DFT results

Calculations on Zr5Se4 in I4/m with optB88-vdW yield a D(E) averaged from about 0.2 eV below to about 0.2 eV above EF of 0.653 states/eV per atom.
With DFT (PBEsol), we obtain for Ta3Cr5 in Cmmm a D(E) averaged from about 0.2 eV below to about 0.2 eV above EF of 0.647 states/eV per atom.
Calculations on Ni3Al4 in R-3m with optB88-vdW yield a D(E) averaged from about 0.2 eV below to about 0.2 eV above EF of 0.488 states/eV per atom.
Calculations on V2RhCo in P4/mmm with r2SCAN meta-GGA yield a D(E) averaged from about 0.2 eV below to about 0.2 eV above EF of 1.102 states/eV per atom and an average electron speed at the Fermi level of 3.333 10⁵ m/s.